formula	space group	system	theory	remark	electron effective mass [m_e]
Sr2TiMnO6	Fm-3m, no. 225	-2.4% biaxial strain parallel to (001)	LDA	doubtful	0.54
HgMn2O4	C2/c, no. 15	-	WC	-	0.43
HfPtSi	F-43m, no. 216	-	PW91	-	1.06
SnSiGe2O8	P2/m	-	PBE	-	0.24
SnCdO2	P4/nmm, no. 129	-	rev-vdW-DF2	-	0.55
In6P4SbAs	Cm, no. 8	-	PBE	doubtful: the gap is so narrow that the bands may be inverted	0.03
Pb4Sn2Ta2O13	Imm2, no. 44	-	PBEsol	-	0.33
senarmontite (Sb2O3)	-	-	r2SCAN+D4	-	0.56